Calculated properties

Task: estimate the r2SCAN result for the hexagonal Ti$_{2}$SeS (11$\bar{2}$0) surface (P$\bar{6}$m2) (9.8 Å thick film).
Answer: near-Fermi-level density of states (DOS, window half-width ≈ 0.2 eV) 0.735 states/eV per atom

Q: What does vdW-DF-cx give for the MnP-type WP (001) surface (6.2 Å thick film)?
A: The near-Fermi-level density of states (DOS, window half-width ≈ 0.2 eV) is 0.842 states/eV per atom.

Q: What does PBEsol give for the orthorhombic AlCuMn$_{2}$ (110) surface (Pmmm) (6.4 Å thick film)?
A: The near-Fermi-level density of states (DOS, window half-width ≈ 0.2 eV) is 0.863 states/eV per atom, the degree of spin polarisation around E$_{F}$ is -39.67 % and the maximum spin magnetic moment on a single atom is 3.262 μ_B.

Task: estimate the r2SCAN+rVV10+SOC result for trigonal HfSTe (P3m1).
Answer: near-Fermi-level density of states (DOS, window half-width ≈ 0.2 eV) 0.162 states/eV per atom and ⟨v$_{F}$⟩ 3.634 10⁵ m/s

Q: What does PBE give for tetragonal Ni$_{3}$Fe$_{2}$Ru (P4/mmm)?
A: The near-Fermi-level density of states (DOS, window half-width ≈ 0.2 eV) is 0.901 states/eV per atom, the degree of spin polarisation around E$_{F}$ is -15.18 % and the maximum spin magnetic moment on a single atom is 2.682 μ_B.

Task: estimate the LDA result for the (10-10) surface of VMoAs2 (P-3m1) (11.4 Å film).
Answer: near-Fermi-level density of states (DOS, window half-width ≈ 0.2 eV) 0.798 states/eV per atom

Task: estimate the LDA (VWN) result for a 2D sheet of tetragonal Ge$_{2}$Si (I4/mmm) (N = 2 layers) (remark: doubtful).
Answer: near-Fermi-level density of states (DOS, window half-width ≈ 0.2 eV) 0.377 states/eV per atom

Task: estimate the PBEsol result for orthorhombic CuCsCl$_{2}$Br (Cmcm).
Answer: near-Fermi-level density of states (DOS, window half-width ≈ 0.2 eV) 0.749 states/eV per atom, degree of spin polarisation around E$_{F}$ -81.51 % and maximum spin magnetic moment on a single atom 0.497 μ_B

Task: estimate the optB88-vdW result for the (100) surface of C54 TiGe2 (Fddd) (3.8 Å film).
Answer: near-Fermi-level density of states (DOS, window half-width ≈ 0.2 eV) 0.661 states/eV per atom

Task: estimate the PBE result for the cubic Ni (311) surface (Fm$\bar{3}$m) (8.3 Å thick film).
Answer: near-Fermi-level density of states (DOS, window half-width ≈ 0.2 eV) 1.559 states/eV per atom, degree of spin polarisation around E$_{F}$ -78.23 % and maximum spin magnetic moment on a single atom 0.748 μ_B

Q: What does LDA give for the hexagonal ZnNiLa (10$\bar{1}$0) surface (P$\bar{6}$2m) (6.3 Å thick film)?
A: The near-Fermi-level density of states (DOS, window half-width ≈ 0.2 eV) is 0.909 states/eV per atom.

Task: estimate the r2SCAN result for a thin (110)-oriented layer of FeCo (~10 Å thick, outermost Fe replaced by Al).
Answer: near-Fermi-level density of states (DOS, window half-width ≈ 0.2 eV) 0.251 states/eV per atom, degree of spin polarisation around E$_{F}$ 21.38 % and maximum spin magnetic moment on a single atom 3.022 μ_B

Q: What does PBE give for the β-AlLi (110) surface (15.7 Å thick film) (remark: doubtful)?
A: The near-Fermi-level density of states (DOS, window half-width ≈ 0.2 eV) is 0.196 states/eV per atom.

Q: What does LDA give for the beta-ZrSi (010) surface (Cmcm) (9.9 Å thick film)?
A: The near-Fermi-level density of states (DOS, window half-width ≈ 0.2 eV) is 0.894 states/eV per atom.

Q: What does LDA give for a (001) film of LiZn (about 7 Å thick, with Ag for the outermost Li) (remark: doubtful)?
A: The near-Fermi-level density of states (DOS, window half-width ≈ 0.2 eV) is 0.385 states/eV per atom.

Task: estimate the optB88-vdW result for rock-salt YSb (Fm-3m).
Answer: near-Fermi-level density of states (DOS, window half-width ≈ 0.2 eV) 0.139 states/eV per atom